B-tantalum pentoxide | DFT-r2SCAN | cohesive energy including spin-orbit coupling 7.26 eV per atom [experimental value: Ta2O5 (phase not stated): cohesive energy = 7.16 eV per atom (atomization enthalpy at 298 K, from measured heats, thermochemical cycle)]
N3WY [C2/c, monoclinic] | DFT-r2SCAN | cohesive energy including spin-orbit coupling 6.41 eV per atom
polar orthorhombic hafnium oxide [Pca2_1, orthorhombic] | DFT-r2SCAN | cohesive energy including spin-orbit coupling 7.68 eV per atom [experimental value: HfO2 (phase not stated): cohesive energy = 7.98 eV per atom (atomization enthalpy at 298 K, from measured heats, thermochemical cycle)]
orthorhombic lanthanum tantalate | DFT-r2SCAN | cohesive energy including spin-orbit coupling 7.30 eV per atom
Hf3N2O3 [Cm, monoclinic] | DFT-r2SCAN | cohesive energy including spin-orbit coupling 7.48 eV per atom
F6HfMg [Fm-3m, cubic] | DFT-r2SCAN | cohesive energy including spin-orbit coupling 5.62 eV per atom
IrO9V3 [C2/c, monoclinic] | DFT-r2SCAN | cohesive energy including spin-orbit coupling 5.70 eV per atom
AlO4W [C2/m, monoclinic] | DFT-r2SCAN | cohesive energy including spin-orbit coupling 6.46 eV per atom
Rb2Os3O5Cl7 [C2/c] | DFT-r2SCAN | cohesive energy including spin-orbit coupling 4.07 eV per atom
face-centered cubic platinum | DFT-r2SCAN | cohesive energy including spin-orbit coupling 5.15 eV per atom [experimental value: cohesive energy = 5.84 eV per atom (fcc)]
HfP2S6 [R3, rhombohedral] | r2SCAN+rVV10 | cohesive energy including spin-orbit coupling 4.31 eV per atom
H7IrNa2 [C2/c, monoclinic] | r2SCAN+rVV10 | cohesive energy including spin-orbit coupling 2.85 eV per atom